DFT results

Ge5Si (P2_1, No. 4) by HSE06 → calculated largest gap near E_F 0.572 eV, calculated electronic gap between occupied and empty levels 0.572 eV
Rb2SnTe5 (Fmmm, No. 69), As substituting for Te (6-fold site), 1 in 20 by r2SCAN → calculated largest gap near E_F 0.363 eV, calculated electronic gap between occupied and empty levels 0.363 eV
ilmenite NiTiO3, Se substituting for Ti, 1 in 8 by HSE06 (remark: not the ground state) → calculated largest gap near E_F 3.469 eV, calculated electronic gap between occupied and empty levels 3.469 eV, net spin magnetization integrated over the cell 16 μ_B, largest atomic spin magnetic moment 1.754 μ_B
cubic InAs (F-43m, No. 216), Zr substituting for In, 1 in 27 by HSE06 → calculated largest gap near E_F 0.537 eV, calculated electronic gap between occupied and empty levels 0.000 eV [lab value: undoped InAs (sphalerite, F-43m): band gap 0.36 eV (at Γ)]
Ruddlesden–Popper Sr3Ti2O7 (I4/mmm), Sn substituting for Ti, 1 in 8 by evGW0@PBEsol → calculated largest gap near E_F 4.163 eV, calculated electronic gap between occupied and empty levels 4.163 eV [lab value: undoped Sr3Ti2O7 (layered perovskite, I4/mmm): band gap 3.2 eV]
FrTl2F7 (Cmmm, No. 65) by DD-r²SCANH → calculated largest gap near E_F 5.845 eV, calculated electronic gap between occupied and empty levels 5.845 eV
MgZn2S3 (I-4m2, No. 119), As substituting for S (next to 4 Zn), 3.7% As by revPBE0 → calculated largest gap near E_F 1.963 eV, calculated electronic gap between occupied and empty levels 1.380 eV, net spin magnetization integrated over the cell 1 μ_B, largest atomic spin magnetic moment 0.312 μ_B
MnSe (I-4m2) by DSH → calculated largest gap near E_F 3.543 eV, calculated electronic gap between occupied and empty levels 3.543 eV, largest atomic spin magnetic moment 4.629 μ_B [lab value: MnSe (NaCl type, Fm-3m): band gap 2.5 eV]
HfSnPtSe6, vanadium substituting for Sn in a sheet, 1 in 4 by HISS (remark: doubtful: the cell isn't fully relaxed) → calculated largest gap near E_F 1.301 eV, calculated electronic gap between occupied and empty levels 1.301 eV, net spin magnetization integrated over the cell 1 μ_B, largest atomic spin magnetic moment 1.188 μ_B
InAl3P3As (R3m, No. 160), neutral P vacancy (next to 1 Al and 3 In), 32-atom cell by HSE06 → calculated largest gap near E_F 0.989 eV, calculated electronic gap between occupied and empty levels 0.000 eV
Zr6N7Br (R3), middle pair by r2SCAN → calculated largest gap near E_F 1.824 eV, calculated electronic gap between occupied and empty levels 0.052 eV
RbKSr2I6 (R3, No. 146) by PBE0-1/3 → calculated largest gap near E_F 6.362 eV, calculated electronic gap between occupied and empty levels 6.362 eV
LiNbO3-type ZnGeO3 (R3c, No. 161), B substituting for Ge, 1 in 8 by LDA+U → calculated largest gap near E_F 2.249 eV, calculated electronic gap between occupied and empty levels 0.000 eV
Sn2BiTaO6 (R3), Zr substituting for Ta, 1 in 4 by r²SCAN+rVV10 → calculated largest gap near E_F 2.264 eV, calculated electronic gap between occupied and empty levels 0.000 eV
AgCdAlTe3 (Cm, No. 8) by LDA → calculated largest gap near E_F 0.311 eV, calculated electronic gap between occupied and empty levels 0.311 eV
Cd5HgSe3Te3 (P3m1, No. 156), S substituting for Se (site 1 of 3), 1 in 9 by HSE06 → calculated largest gap near E_F 0.636 eV, calculated electronic gap between occupied and empty levels 0.636 eV
CsSnFBr2 (P-1), neutral Br vacancy (site 1 of 2), 30-atom cell by HISS → calculated largest gap near E_F 2.092 eV, calculated electronic gap between occupied and empty levels 1.496 eV, net spin magnetization integrated over the cell 1 μ_B, largest atomic spin magnetic moment 0.096 μ_B
MgPdF6 (R-3, No. 148), Na substituting for Mg, 1 in 4 by HSE06 → calculated largest gap near E_F 3.308 eV, calculated electronic gap between occupied and empty levels 0.000 eV, net spin magnetization integrated over the cell 1 μ_B, largest atomic spin magnetic moment 0.122 μ_B
Zn2GaNO2 (Cmc2_1, No. 36), Pb substituting for Ga, 1 in 6 by DD-RSH-CAM → calculated largest gap near E_F 1.327 eV, calculated electronic gap between occupied and empty levels 0.706 eV, largest atomic spin magnetic moment 0.232 μ_B
ordered BaSe0.25Te0.75 (Cmmm, No. 65), neutral Te vacancy (site 2 of 2), 32-atom cell by HSE06 (remark: doubtful) → calculated largest gap near E_F 1.181 eV
CdSe (R3m, No. 160), neutral Cd vacancy (site 1 of 3), 42-atom cell by SCAN+rVV10 → calculated largest gap near E_F 1.036 eV, calculated electronic gap between occupied and empty levels 0.000 eV [lab value: undoped CdSe (hexagonal): band gap 1.75 eV (A valence band)]
AgInSSe (I2_12_12_1, No. 24), Tl substituting for In, 1 in 8 by B3LYP → calculated largest gap near E_F 1.241 eV, calculated electronic gap between occupied and empty levels 1.241 eV
tetragonal WO3 (P4/nmm, No. 129), vanadium substituting for W, 1 in 8 by r²SCAN+rVV10 (remark: doubtful: the moment doesn't fit the electron count, so bands are partly filled on this k-mesh) → calculated largest gap near E_F 1.304 eV, calculated electronic gap between occupied and empty levels 0.000 eV [lab value: undoped WO3 (monoclinic I (γ), P21/c): band gap 2.71 eV (quasi-cubic-like crystals, nearly equal {002}, {200}, {020} facets)]
Ca5P3H (P6_3/mcm, No. 193) by HSE06 → calculated largest gap near E_F 1.333 eV, calculated electronic gap between occupied and empty levels 1.333 eV